Simulation summary

| crystal | symmetry | case | theory | result |
|---|---|---|---|---|
| WMoS<sub>2</sub>Se<sub>2</sub> | P-6m2, #187 | Fe incorporated on the Mo sublattice (FeMo), 25% Fe-doped | SCAN | theoretical gap between filled and empty levels 0.000 eV |
| SrMgSe2 | R-3m | neutral Mg interstitial, under -1.5% of biaxial strain in the (0001) plane ({111} on the underlying cubic axes), 28-atom cell | DFT-PBEsol | theoretical gap between filled and empty levels 0.000 eV |
| MoCr<sub>2</sub>Si<sub>6</sub> | C222, #21 | neutral Mo vacancy (VMo), cell size N<sub>atoms</sub> = 36 | DFT-PBE | theoretical gap between filled and empty levels 0.000 eV |
| indium disilicate | C2/m, #12 | N incorporated on the O sublattice (NO) (site 2 of 3), 4.76% N-doped | HSE06@PBE | theoretical gap between filled and empty levels 2.453 eV; net spin moment of the cell 1 μB; largest spin moment on one atom 0.265 μB |